{"formula": "weberite Na2CuInF7", "xc": "r2SCAN", "conduction-band effective mass along b [m_0]": 6.8, "a-axis electron effective mass [m_0]": 48}
{"formula": "TaNiP", "sg": "Pnma, orthorhombic", "xc": "r2SCAN", "elastic tensor component C44 [GPa]": 117, "elastic tensor component C55 [GPa]": 108, "elastic tensor component C66 [GPa]": 128}
{"formula": "RhIrPd", "sg": "Pmmn", "xc": "r2SCAN", "minimum rhodium–iridium bond distance d_min [angstrom]": 2.65, "minimum Pd–Pd interatomic distance [angstrom]": 2.72}
{"formula": "SrTiGeO5", "sg": "P2_1/c, monoclinic", "xc": "r2SCAN shifted to the HSE06 gap", "zero-frequency electronic refractive index": 1.97, "optical dielectric constant": 3.87, "RI at 589 nm": 2.02, "long-wavelength refractive-index anisotropy": 0.150, "birefringence Δn at 589 nm": 0.171, "Abbe number": 27}
{"formula": "YMn6Ge6", "sg": "P6/mmm, hexagonal", "xc": "r2SCAN", "remark": "metallic, and in good metals electrons carry most of the heat", "κe at room temperature (Wiedemann–Franz, PBEsol) [W m-1 K-1]": 10, "B/G ratio": 1.37, "compressional wave velocity [km s⁻¹]": 5.90, "transverse speed of sound [km s⁻¹]": 3.59, "average elastic wave velocity vm [km s⁻¹]": 3.96, "Debye temperature TD [K]": 483, "minimum phonon thermal conductivity [W m-1 K-1]": 1.2}
{"formula": "RhZn3", "sg": "I4/mmm, tetragonal", "xc": "r2SCAN", "wavelength at the reflectance minimum [nm]": 580, "reflectance at the dip [%]": 40}
{"formula": "BaPdP2", "sg": "Cmcm, orthorhombic", "xc": "r2SCAN", "electric field gradient (EFG) Vzz at barium nuclei [×10²¹ V/m²]": -2.00, "EFG asymmetry parameter η at the Ba site": 0.20, "Ba NQCC (absolute value) [MHz]": 11.4, "highest zero-field quadrupole resonance frequency of the Ba nuclei [MHz]": 5.73}
{"formula": "RuC4O4I2", "sg": "C2/c, monoclinic", "xc": "r2SCAN+rVV10 shifted to the HSE06 gap", "refractive index at 589 nm in a direction 36° from the a axis": 1.93, "refractive index for 589 nm light polarised parallel to the b-axis": 2.06, "index of refraction at 589 nm for light polarized 33° from the c-axis": 2.19}
{"formula": "BiMnO(PO4)", "sg": "P21/c", "xc": "r2SCAN+U", "electric field gradient (EFG) Vzz at bismuth nuclei [×10²¹ V/m²]": -69.0, "EFG asymmetry parameter η at the Bi site": 0.50, "Bi NQCC (absolute value) [MHz]": 704, "highest zero-field quadrupole resonance frequency of the Bi nuclei [MHz]": 115, "electric field gradient (EFG) Vzz at manganese nuclei [×10²¹ V/m²]": -2.76, "EFG asymmetry parameter η at the Mn site": 0.93}
{"formula": "Sc3Zr3RuBi2", "sg": "P-62m", "xc": "r2SCAN", "3d-projected local density of states at the Fermi level per eV per scandium atom": 1.18, "4d-projected local density of states at the Fermi level per eV per zirconium atom": 1.40, "4d-projected local density of states at the Fermi level per eV per ruthenium atom": 0.76, "6s-projected local density of states at the Fermi level per eV per bismuth atom": 0.008, "6p-projected local density of states at the Fermi level per eV per bismuth atom": 0.16}
{"formula": "HfTa2B6", "sg": "P6/mmm, hexagonal", "xc": "r2SCAN", "average QTAIM atomic volume of Hf [Å3]": 10.8, "average QTAIM atomic volume of Ta [Å3]": 11.7, "average QTAIM atomic volume of B [Å3]": 8.3}
{"formula": "quadruple perovskite TmCu3Fe4O12", "xc": "r2SCAN+U", "elastic tensor component C11 [GPa]": 343, "elastic tensor component C12 [GPa]": 148, "elastic tensor component C44 [GPa]": 104}
{"formula": "Cs2SnI5Br", "sg": "I4mm", "xc": "r2SCAN+rVV10", "VB1–VB2 splitting [eV]": 0.03}
{"formula": "CaAsO3", "sg": "P-1, triclinic", "xc": "r2SCAN", "electron mass 7° off the [1−10] direction [m_0]": 1.4, "electron effective mass me* at 13° from c [m_0]": 2.6, "electron mass 18° off the [110] direction [m_0]": 5.2}
{"formula": "YbBi2O4Cl", "sg": "P4/mmm, tetragonal", "xc": "r2SCAN", "dE_g/dP [meV/GPa]": 7.6, "calculated ∂Eg/∂(ln V) [eV]": -0.54, "calculated derivative of the smallest direct gap with respect to ln V [eV]": -0.58, "logarithmic volume derivative of the magnetic moment": -0.05, "B [GPa]": 70.8}
{"formula": "Ba2CaPd4Bi3", "sg": "P-4m2", "xc": "r2SCAN+rVV10", "reflectance at a wavelength of 450 nm [%]": 40, "reflectance at a wavelength of 550 nm [%]": 37, "reflectance at a wavelength of 633 nm [%]": 49, "reflectance at a wavelength of 650 nm [%]": 49}
{"formula": "Ni6PdAl", "sg": "P4/mmm", "xc": "r2SCAN", "worst-axis resistivity scaling figure of merit ρ0 × λ [×10⁻¹⁶ Ω m²]": 10.6, "spin polarisation of the current [%]": 52}
{"formula": "Cu2AuAl2", "sg": "C2/m, monoclinic", "xc": "r2SCAN", "worst-axis resistivity scaling figure of merit ρ0 × λ [×10⁻¹⁶ Ω m²]": 17.6}
{"formula": "barite-type CaSO4", "sg": "Pnma, orthorhombic", "xc": "r2SCAN shifted to the HSE06 gap", "direct-transition absorption onset at α = 1 × 10⁴ cm⁻¹ [eV]": 8.33, "calculated absorption edge offset above Eg [eV]": 0.19, "direct-transition absorption onset at α = 10 × 10⁴ cm⁻¹ [eV]": 8.73, "direct optical absorption coefficient α at λ = 589 nm [per μm]": 0.00, "ideal solar conversion efficiency of a 0.5 micron thick PV cell without phonon-assisted absorption [%]": 0.0}
{"formula": "Pd3Se", "sg": "Immm, orthorhombic", "xc": "r2SCAN", "electric field gradient (EFG) Vzz at selenium nuclei [×10²¹ V/m²]": 1.09, "EFG asymmetry parameter η at the Se site": 0.49}
{"formula": "CaAg4Ga", "sg": "F-43m, cubic", "xc": "r2SCAN", "electron occupation of the 4d subshell per silver atom": 9.9, "occupied Ag 4d band centre relative to EF [eV]": -4.87, "electron occupation of the 4s subshell per gallium atom": 1.6, "occupied Ga 4s band centre relative to EF [eV]": -5.60, "electron occupation of the 4p subshell per gallium atom": 2.8, "occupied Ga 4p band centre relative to EF [eV]": -2.00}
{"formula": "Mn3SiO4F2", "sg": "Pnma, orthorhombic", "xc": "r2SCAN+U", "electron effective mass [m_0]": 0.45}
{"formula": "SrSe2O5", "sg": "P-1, triclinic", "xc": "r2SCAN", "elastic tensor component C44 [GPa]": 18.6, "elastic tensor component C55 [GPa]": 13.8, "elastic tensor component C66 [GPa]": 20.4, "elastic tensor component C14 [GPa]": 0.4, "elastic tensor component C15 [GPa]": -4.5, "elastic tensor component C16 [GPa]": -0.5}
{"formula": "NiPdCu2", "sg": "P4/mmm, tetragonal", "xc": "r2SCAN", "calculated energy gap [eV]": 0.00}